DFT results

We ran DD-PBE0 on HSE06 geometries on F on O's site next to interstitial H in monoclinic HfO2 in P21/c (charge -1, spin 1/2, on the O site with 3 Hf at a mean 2.08 Å, about C1 symmetry, nucleus: Hf with 6 O at 2.10 to 2.20 Å and 1 F at 2.19 Å, with the most spin) (remark: this charge is never the stable one) and found that its net spin on the atom (in its Voronoi cell) is 0.236 electrons.

When polar orthorhombic (Pca21) ZrO2 with Gd on 6.25% of the cation sites and compensating vacancies on 1.56% of the O sites ((001) film at -2% biaxial strain, one quasi-random Zr30Gd2O63 cell, single domain, axis 1 the long one and 3 along the polarization as counted from fluorite) is calculated with r2SCAN+rVV10 (remark: functionals disagree widely), the clamped-ion piezoelectric constant e33 is 0.64 C/m² and the internal-strain part of the piezoelectric constant e33 is -0.73 C/m².

We ran transition-state theory on HSE06-D3(BJ)//r2SCAN+rVV10 on the reaction MoO2Cl2 → MoO2Cl* + Cl* at a full inhibitor layer of aniline (bound by aniline → aniline*; 0.9 per nm²) on F-terminated amorphous Al2O3 (7.2 F nm⁻²) (1.11 nm² cell, gas at 10 Pa) (remark: not checked against measurements; from a constrained structure, not a true saddle; in the adsorbed product the ligand only bridges to the surface; one patch of a glass that a learned potential made; the constraint may raise the top; the slab has a lower form; with estimated vibrations) and found that its log10 of the reverse rate constant in s⁻¹ (400 °C) is 11.1.

We ran B3LYP-D4/C-PCM on the first TS of Si-N bond scission by the HF2⁻ ion in aqueous solution (Si(NH2)3-NHSiF3 cluster model of silicon nitride) (3 further explicit waters, etchant at 1 mol/L, associative path; at this point: Si-F forms) and found that its Si-N distance (bond to the leaving group) is 1.729 Å, its magnitude of the imaginary frequency is 134 cm-1, its Si-F distance (forming bond) is 2.451 Å and its angle between the forming bond and the bond to the leaving group is 77 degrees.

We ran RPBE//rev-vdW-DF2 on *TiF2 → *TiF + *F on the N/Ti-terminated TiN(100) facet and found that its activation barrier from the adsorbed reactant is 1.32 eV.

We ran PBE0-D3(BJ)/SMD//B3LYP-D4 on the aqueous cleavage of the Si-N bond of Si(OH)3-N(SiH3)2 (a cluster model of silicon nitride) by OH⁻ (3 further explicit waters, etchant at 1 mol/L, associative path) (remark: this method missed its lab check; the change with temperature is unreliable; ωB97M-V's Si-N barriers are far below those from measured etch rates) and found that its log10 of the Eyring rate per bond in s⁻¹ (80 °C, 1 mol/L of etchant) is 1.6.

When butanethiol adsorbed on Si3N4 (amorphous, 4.3 F and 4.3 NH per nm² of surface) (1.16 nm² cell) is calculated with r2SCAN+rVV10 (remark: one patch of a glass that a learned potential made; the slab has a lower form), the shortest distance from the molecule's S to the surface's H is 2.69 Å and the net Bader charge of the adsorbed molecule is 0.03 e.

We ran HISS on aluminum incorporated on the lanthanum sublattice in hexagonal La2O3 (net spin 1 μB at charge +1 and 0 μB at charge 0) (remark: the host also self-traps holes; such barriers missed their lab check, and real ones can be far lower) and found that its Marcus capture barrier (hole capture at charge 0) is 0.00 eV.